Calculated properties

[DFT (PBEsol)] C1 Hf1 N3 V3 in P4mm: calculated density = 8.451 g cm⁻³, nearest-neighbor distance averaged over all atoms = 2.023 Å, a-axis length = 2.984 Å, lattice parameter c = 8.503 Å, ⟨dNN⟩ (V site, 6-fold coordination) = 2.106 Å
[r2SCAN meta-GGA] Br1 K1 Se3 in R3m: calculated density = 3.349 g cm⁻³, nearest-neighbor distance averaged over all atoms = 2.704 Å, a-axis length = 7.797 Å, lattice parameter c = 10.05 Å, avg. 1NN shell distance (Se site) = 2.407 Å
[DFT (PBEsol)] sphalerite-type cadmium(II) telluride, +2% equibiaxial strain in (001): calculated density = 5.758 g cm⁻³, nearest-neighbor distance averaged over all atoms = 2.824 Å, distance from tellurium to the closest atom in its first coordination shell = 2.824 Å, largest Te–ligand distance in the first coordination shell = 2.824 Å, (001) out-of-plane strain = -2.753 %; vs lab value: unstrained CdTe (zincblende, F-43m): density 5.854 g/cm³
[DFT (PBEsol)] fcc lanthanum metal: calculated density = 6.769 g cm⁻³, nearest-neighbor distance averaged over all atoms = 3.639 Å, a-axis length = 5.146 Å, ⟨dNN⟩ (La site, 12-fold coordination) = 3.639 Å; vs lab value: density 6.17 g/cm³ (β (cubic)), a = 5.307 Å (β (fcc), 99.6% pure)